{"compound": "Li3VS4", "space_group": "I-42m, No. 121", "method": "r2SCAN", "magnetization M [μB/atom]": 0.0}
{"compound": "Mn3PdS6", "space_group": "C2/m, No. 12", "system": "temperature: 300", "method": "Boltzmann equation in r2SCAN", "mean relative phonon linewidth at 300 K (r2SCAN) [%]": 5.1, "proportion of the phonon thermal conductivity due to interband tunnelling at 300 K in r2SCAN [%]": 14.21}